First-principles data

PBE gives a (112̄0) surface slab of PdAu (film thickness ~7 Å, {110}-oriented with respect to the parent cubic axes, Ni in place of the outermost Pd) a workfunction of 4.94 eV.

PBE predicts that the (100) surface plane of NiBiP (space group Pca2₁) (film thickness 12.0 Å) has a workfunction of 4.08 eV.